First-principles data

1. hydroxylated (-111)-oriented monoclinic HfO2 surface with 2.3 × 10¹⁴ terminal and 2.3 × 10¹⁴ bridging OH per cm², band of the bend of OH bonded to two Hf (the lower in wavenumber of 2 such; 2 modes per cell) at the reacting site before the step O-H* + MoO2Cl2 → O-MoO2Cl* + HCl, 1.3 nm² supercell: PBEsol (remark: such values missed their lab check in r2SCAN+rVV10) mean harmonic wavenumber weighted by IR intensity 1015 cm^-1
2. 4H-silicon carbide in P6_3mc, O-Ti pair (O_i–Ti_Si), 4H polytype, charge 0, Cs symmetry, local vibrational mode: the highest of 2, an asymmetric C-O-Si stretch: HSE06 at r2SCAN's lattice (remark: the structure may be metastable in r2SCAN) harmonic frequency ω 1269 cm^-1
3. Si(111), with one H on each top Si atom, band of the Mo-Cl stretch of Cl bonded to Mo (mixed with the skeletal bend at Mo bonded to Cl, two O and Si; one mode per cell) at the reacting site after the step Si-H* + MoO2Cl2 → Si-MoO2Cl* + HCl, 1.2 nm² cell: PBEsol (remark: the product may have lower forms) harmonic frequency ω 438 cm^-1
4. OH-terminated amorphous SiO2 (4.1 OH nm⁻²), loss peak (mostly the O-H stretch of OH bonded to Si; the lower in wavenumber of 2 such) in the infrared difference spectrum (after less before, reacting groups only, field normal to the surface, 20 cm-1 line width) of the step O-H* + SiMe3Cl → O-SiMe2Cl* + CH4, 1.5 nm² supercell: r2SCAN+rVV10 (remark: such values missed their lab check in r2SCAN+rVV10; one small patch, and a learned potential made the glass; the product may have lower forms) harmonic frequency ω 3832 cm^-1